Compound & Space group & Functional & Yttrium 4d occupation number per atom & Occupied Y 4d band centre relative to EF [eV] & Indium 5s occupation number per atom & Occupied In 5s band centre relative to EF [eV] & Indium 5p occupation number per atom & Occupied In 5p band centre relative to EF [eV] \\
\hline
Y2In3Sn3 & Pmmm & r2SCAN meta-GGA & 2.3 & -2.59 & 1.2 & -5.36 & 1.9 & -3.45 \\